{"compound": "monoclinic Gd2O3", "space_group": "C2/m", "method": "PBE", "magnetic moment [Bohr magnetons per atom]": 0.00}
{"compound": "Na3CoO4", "space_group": "I-42m", "method": "PBE", "magnetic moment [Bohr magnetons per atom]": 0.00}
{"compound": "rubidium molybdenum oxide (Rb₂Mo₄O₁₃)", "space_group": "C2/m, no. 12", "method": "r2SCAN", "magnetic moment [Bohr magnetons per atom]": 0.00}
{"compound": "Mn₂OSe", "space_group": "I4̄2d, no. 122", "method": "r²SCAN+rVV10", "magnetic moment [Bohr magnetons per atom]": 0.00}
{"compound": "FeClF₂", "space_group": "I4₁/amd, no. 141", "method": "r²SCAN+U", "magnetic moment [Bohr magnetons per atom]": 0.00}
{"compound": "strontium molybdenum oxide (Sr₃MoO₆)", "space_group": "P1̄, no. 2", "method": "r2SCAN", "magnetic moment [Bohr magnetons per atom]": 0.00}
{"compound": "gamma′-tetrairon nitride", "space_group": "Pm3̄m, no. 221", "method": "r2SCAN", "magnetic moment [Bohr magnetons per atom]": 2.18, "observed": "saturation moment per atom 1.8 μB"}
{"compound": "intermetallic YAgAl", "space_group": "P6̄2m, no. 189", "method": "r2SCAN", "magnetic moment [Bohr magnetons per atom]": 0.00}